At the PBEsol+D3 level, Cd2SeSO8 in Pm (+2% biaxial strain in the (001) plane) shows a calculated minimum direct energy gap of 2.135 eV.
At the PBEsol level, VNbO₅ in #6 ((001) biaxial strain, ε = -0.8%) shows a hole effective mass (harmonic mean over directions) of 2.059 m0, an E(ε) − E(0) of 1.550 meV/atom and a mean in-plane stress σ∥ (positive = tensile) of -2.217 GPa.
According to MACE-MPA-0 (machine-learned potential), TaVCN in #25 (-1.5% axial strain in the [100] direction) has an E(ε) − E(0) of 3.912 meV/atom and a stress along the uniaxial loading direction (positive for tension) of -8.281 GPa.
At the PBE+U level, Rb₂MnO₃ in #64 shows a ΔHf of -1.79 eV per atom.
According to WC, Ti₃Zn in #221 (fixed Ti₃Ag cell) has a density of states at the Fermi level of 1.065 states/eV per atom and an avg. Fermi velocity vF of 1.815 10⁵ m/s.
According to PBEsol, Li2GaBO4 in C2/m has a ΔHf of -1.87 eV per atom.
At the SevenNet-l3i5 (machine-learned potential) level, YAlGa in #63 shows a B0 of 70 GPa.
At the r2SCAN level, Sn₇C in #156 shows a ΔHf of 0.49 eV per atom.
According to PBEsol, Ba₂CaNb₃O₉ in #65 has a mean atomic volume of 13.2 Å3/atom.
According to LDA, T-lanthanum copper oxide in #139 (remark: doubtful) has a DOS within ~0.2 eV of EF of 0.135 states/eV per atom.
According to PBEsol, wurtzite CdTe in P63mc has a second-order elastic constant C33 of 71.24 GPa, a second-order elastic constant C44 of 11.80 GPa, a Poisson's ratio νH in the Hill approximation of 0.351, a polycrystalline longitudinal sound velocity of 3.217 km/s, a vt (polycrystal) of 1.540 km/s and a Debye temperature from elastic constants of 158.8 K. In experiments on CdTe (zinc blende, F-43m), the Debye temperature is 163 K (from elastic constants). In experiments on CdTe (zincblende, F-43m), the Poisson's ratio is 0.41, the longitudinal speed of sound is 3.4 km/s (300 K) and the transverse speed of sound is 1.7 km/s (300 K).
According to PBEsol, olivine-type LiCdPO₄ (-1.5% axial strain in the [100] direction) has an E(ε) − E(0) of 0.745 meV/atom and a stress along the uniaxial loading direction (positive for tension) of -1.187 GPa.
According to revTPSS, TiNbCSi in #160 (pressure: 6 GPa) has a calculated VBM–CBM gap of 0.00 eV.
According to LDA, Al₂AsSb in #115 (remark: without LO-TO splitting) has a maximum zone-center phonon frequency (no LO-TO splitting) of 367 cm⁻¹.
According to MACE-MPA-0 (machine-learned potential), MgPbO₂ in #99 (remark: doubtful: it includes the strain energy of another functional's geometry) has a ΔHf of -1.80 eV per atom.
At the r2SCAN level, Sb₂MnO₅ in #36 shows a net spin moment of 0.00 μB/atom.